{"compound": "Te-doped antipolar orthorhombic Pbca HfO2 with 12.5% of the cation sites occupied by Te", "system": "no applied stress, one SQS realization with cell contents Hf28Te4O64", "method": "r²SCAN+rVV10", "effective coordination number of Te": 4.9, "mean bond length of Te [Å]": 2.098, "effective coordination number of Hf": 6.9, "mean bond length of Hf [Å]": 2.139, "effective coordination number of O": 3.3, "mean bond length of O [Å]": 2.134}
{"compound": "SiO2 (amorphous, OH surface density 4.1/nm²)", "system": "etch step (*O)3Si(OH) + H3PO4(g) → (*O)2Si(OH)(OPO(OH)2) + *OH (H3PO4 breaking the Si-O back bond), Si site, reactant r(Si-O) = 1.59, 1.62, 1.64, 1.65 Å, rupture of the 1.65 Å bond, A_cell = 1.45 nm²", "method": "r²SCAN+rVV10", "remark": "one patch of a glass that a learned potential made; one site of one small amorphous model; the surface is metastable, as it has a lower form", "highest occupied level of the slab (before the step, relative to vacuum) [eV]": -8.14, "lowest unoccupied level of the slab (before the step, relative to vacuum) [eV]": -1.94, "change in the cell's outward dipole (at the transition state, from the surface before the step) [e Å]": 0.28}